{"compound": "gas-phase reaction SiH2Br2 → SiBr2 + H2", "method": "ωB97M-V//PBE0-D3(BJ)", "remark": "this method missed its lab check", "activation enthalpy at 298 K (one step) [kJ/mol]": 289.9, "Gibbs energy of activation at 298 K and 1 bar (one step) [kJ/mol]": 288, "Gibbs energy of activation at 500 K and 1 bar (one step) [kJ/mol]": 287, "Gibbs energy of activation at 700 K and 1 bar (one step) [kJ/mol]": 285}
{"compound": "the gas-phase reaction AlH(CH3)2 → Al(CH2)(CH3) + H2", "method": "r2SCAN-D4//PBE0-D3(BJ)", "remark": "the same calculation in ωB97M-V missed its lab check on main-group barriers", "activation enthalpy at 298 K (one step) [kJ/mol]": 270.6}
{"compound": "gas-phase reaction Mo(MeCp)(CO)2(NO) + C6H5OH → Mo(OC6H5)(CO)2(NO) + MeCpH", "system": "second reactant: a molecular model of a phenolic hydroxyl; surface modeled: an oxidised carbon mask, or a resist; MeCpH: 1-methylcyclopentadiene", "method": "PW6B95-D3(BJ)//ωB97X-D3(BJ)", "remark": "not checked against measurements; the saddle lies below the separated products", "activation enthalpy at 298 K (from separated reactants, singlet path) [kJ/mol]": 118.1}
{"compound": "gas-phase reaction SeH(tBu) → SeH2 + Me2C=CH2", "method": "ωB97M(2)//PBE0-D3(BJ)", "remark": "not checked against measurements; the program warned about an electronic state", "activation enthalpy at 298 K (one step) [kJ/mol]": 236.4}